{"compound": "InGaTe₃", "space_group": "P2₁/c", "system": "(0 0 1)-oriented surface, 11.0 Å film", "method": "r²SCAN", "ionisation energy [eV]": 5.3}
{"compound": "Ag₂SiSe₃", "space_group": "P2₁/c", "system": "(0 1 0)-oriented surface, 6.9 Å film", "method": "PBEsol", "ionisation energy [eV]": 5.4}
{"compound": "Al4NP3", "space_group": "R3m", "system": "(11-20) surface, 5.5 Å film", "method": "optB88-vdW", "ionisation energy [eV]": 5.5}
{"compound": "TlIn4I5", "space_group": "Immm", "system": "(100) surface, 9.6 Å film", "method": "WC", "ionisation energy [eV]": 4.9}
{"compound": "CsRb4Br5", "space_group": "I4/mmm", "system": "(110) surface, 10.4 Å film", "method": "mBEEF", "ionisation energy [eV]": 6.2}
{"compound": "YBiO₄", "space_group": "C2/c", "system": "(0 1 0)-oriented surface, 11.0 Å film", "method": "r²SCAN", "ionisation energy [eV]": 7.3}
{"compound": "Cd5SSe4", "space_group": "I-4", "system": "(100) surface, 9.5 Å film", "method": "r²SCAN", "ionisation energy [eV]": 5.8}
{"compound": "Fr₂NaInF₆", "space_group": "Fm-3m", "system": "(1 1 0)-oriented surface, 12.7 Å film", "method": "r²SCAN", "ionisation energy [eV]": 7.9}